Calculated properties

When C3H5N9O3 [P21] is calculated with r2SCAN+rVV10, the single-crystal elastic constant C44 is 6.2 GPa, the single-crystal elastic constant C55 is 7.9 GPa, the single-crystal elastic constant C66 is 12.6 GPa, the single-crystal elastic constant C15 is -5.3 GPa, the single-crystal elastic constant C25 is -2.3 GPa and the single-crystal elastic constant C35 is 0.4 GPa.
We ran DFT-r2SCAN on TlFeVSe3 [P21/m] and found that its V 3d-band center vs. VBM (occupied states) is -1.61 eV, its Se 4p orbital occupancy per atom is 4.6 and its Se 4p-band center vs. VBM (occupied states) is -3.15 eV.
We ran DFT-r2SCAN on IrNi [P-6m2] and found that its ħω_p (intraband, unscreened) is 6.50 eV, its smallest eigenvalue of the unscreened plasma frequency tensor is 4.45 eV, its energy of the lowest-lying plasmon is 14.27 eV, its negative of the ratio of the real to the imaginary part of the permittivity at 633 nm is 0.25, its solar absorptance of an opaque sample is 29 % and its T_vis of a 10 nm film is 11 %.
When ZnTiZr2N [P4/mmm] is calculated with DFT-r2SCAN, the imaginary part of the interband dielectric function at 3 eV is 16 and the imaginary part of the interband dielectric function at 5 eV is 6.4.
We ran DFT-r2SCAN on RuMnBaAs2 [I-4m2] and found that its elastic shear modulus is 38.5 GPa, its Young's modulus (Y) is 97.9 GPa, its transverse contraction ratio is 0.27, its ρ_calc is 6.85 g cm⁻³, its bulk modulus under hydrostatic loading is 71.3 GPa and its universal anisotropy index A^U is 0.24.
When Sn2La6AsSe3 [C2/m] is calculated with r2SCAN+rVV10, the plasma energy is 2.48 eV, the r.m.s. Fermi speed is 5.26 ×10⁵ m/s, the figure of merit ρ0λ is 43.2 ×10⁻¹⁶ Ω m², the minimum plasma frequency is 2.23 eV, the maximum Drude plasma frequency is 2.65 eV and the resistivity–mean free path product along the best axis is 36.9 ×10⁻¹⁶ Ω m².
We ran r2SCAN+rVV10 on CaSbTe2F [P4/nmm] and found that its Sb 5s orbital occupancy per atom is 1.9, its centre of gravity of the occupied Sb 5s states with respect to the Fermi energy is -9.38 eV, its Sb 5p orbital occupancy per atom is 2.7, its centre of gravity of the occupied Sb 5p states with respect to the Fermi energy is -3.96 eV, its Te 5s orbital occupancy per atom is 1.8 and its centre of gravity of the occupied Te 5s states with respect to the Fermi energy is -11.14 eV.
When Sc2Pd5Al [Pbam] is calculated with DFT-r2SCAN, the reflectance at a wavelength of 450 nm is 55 %, the reflectance at a wavelength of 550 nm is 54 %, the reflectance at a wavelength of 633 nm is 53 % and the reflectance at a wavelength of 650 nm is 52 %.
When Sc2Ti2GeSi [P4mm] is calculated with DFT-r2SCAN, the Ti-site Vzz is -0.61 ×10²¹ V/m², the (Vxx − Vyy)/Vzz at the Ti site is 0.70, the Ti NQCC (absolute value) is 3.65 MHz, the maximum titanium nuclear quadrupole resonance (NQR) frequency is 0.742 MHz, the Ge-site Vzz is -0.14 ×10²¹ V/m² and the (Vxx − Vyy)/Vzz at the Ge site is 0.00.
When ZnTbCsS3 [Cmcm] is calculated with r2SCAN+rVV10, the first-neighbor distance r(Zn–S) is 2.30 Å, the first-neighbor distance r(Tb–S) is 2.75 Å and the first-neighbor distance r(Cs–S) is 3.50 Å.
We ran DFT-r2SCAN on rock salt HoAs and found that its imaginary part of the interband dielectric function at 0.5 eV is 1.7, its imaginary part of the interband dielectric function at 0.75 eV is 0.60, its imaginary part of the interband dielectric function at 1 eV is 6.5, its imaginary part of the interband dielectric function at 1.25 eV is 11, its imaginary part of the interband dielectric function at 1.5 eV is 13 and its imaginary part of the interband dielectric function at 2 eV is 10.
When Ti2La2O5S2 [I4/mmm] is calculated with DFT-r2SCAN, the mh* (ab plane) is 0.50 m0.
When the 155Gd nuclear gamma resonance (NGR) spectrum of AgGdPbS3 [C2/m] is calculated with DFT-r2SCAN, the Gd isomer shift relative to the SmPd3 source is 0.51 mm/s, the Gd Mössbauer quadrupole coupling constant e²qQ is 0.83 mm/s, the Gd-site Vzz is 1.89 ×10²¹ V/m² and the (Vxx − Vyy)/Vzz at the Gd site is 0.28.
When Ag6SrGe2 [P4/mmm] is calculated with DFT-r2SCAN, the ħω_p (intraband, unscreened) is 5.33 eV, the negative of the ratio of the real to the imaginary part of the permittivity at 633 nm is 0.47, the solar absorptance of an opaque sample is 36 %, the T_vis of a 10 nm film is 29 %, the hyperbolic spectral bandwidth Δ(ħω) is 0.00 eV and the mean imaginary dielectric constant ε₂ due to interband transitions at wavelengths of 800 to 2500 nm is 29.
We ran r2SCAN+U on Ni2CrO5B ludwigite and found that its V/N is 9.3 A^3/atom.
When C7H12ClNO6 [P-1] is calculated with r2SCAN+rVV10, the effective hole mass along a direction 3 degrees from the crystallographic b axis is 8.7 m0 and the valence-band hole effective mass at an angle of 16° to the reciprocal axis c* is 18 m0.
We ran DFT-r2SCAN on FeTiGe [I4/mmm] and found that its Ge-site Vzz is 1.17 ×10²¹ V/m², its (Vxx − Vyy)/Vzz at the Ge site is 0.00, its Ge NQCC (absolute value) is 5.53 MHz and its maximum germanium nuclear quadrupole resonance (NQR) frequency is 0.921 MHz.
We ran DFT-r2SCAN on Al2AuPtTi2 [P-6m2] and found that its absolute value of the spin moment μS at the Ti site (SOC included) is 0.65 μB and its total spin mag. moment incl. SO coupling is 1.72 μB per formula unit.
When Zn4Au4La3 [Immm] is calculated with DFT-r2SCAN, the Zn 3d orbital occupancy per atom is 10 and the centre of gravity of the occupied Zn 3d states with respect to the Fermi energy is -7.46 eV.
We ran r2SCAN+rVV10 on UAg5Cl12 [P-1] and found that its Ag 4d orbital occupancy per atom is 9.7, its centre of gravity of the occupied Ag 4d states with respect to the Fermi energy is -2.79 eV, its U 6d orbital occupancy per atom is 2.4, its U 5f orbital occupancy per atom is 2.7, its centre of gravity of the occupied U 5f states with respect to the Fermi energy is -1.73 eV and its Cl 3p orbital occupancy per atom is 5.4.
When NbSb3O8 [Pc] is calculated with DFT-HSE06, the theoretical electronic band gap is 3.14 eV.
We ran r2SCAN shifted to the HSE06 gap on Sn2P5O15 [Pc] and found that its long-wavelength index of refraction is 1.73, its high-frequency dielectric constant is 2.99, its index of refraction n for 589 nm light is 1.72, its optical anisotropy Δn in the long-wavelength limit is 0.006, its birefringence at 589 nm is 0.103 and its absorption threshold for vertical transitions at α = 1 μm⁻¹ is 1.78 eV.
When C8H24InPSi2 [P-1] is calculated with r2SCAN+rVV10, the energy above the ground-state hull is 72 meV atom⁻¹, the atomisation energy per atom is 3.91 eV/atom and the ρ_calc is 1.51 g cm⁻³.
We ran r2SCAN+U on KVP2O7 [P21/c] and found that its single-crystal elastic constant C11 is 82.0 GPa, its single-crystal elastic constant C12 is 32.4 GPa, its single-crystal elastic constant C13 is 25.0 GPa, its single-crystal elastic constant C22 is 120 GPa, its single-crystal elastic constant C23 is 25.8 GPa and its single-crystal elastic constant C33 is 153 GPa.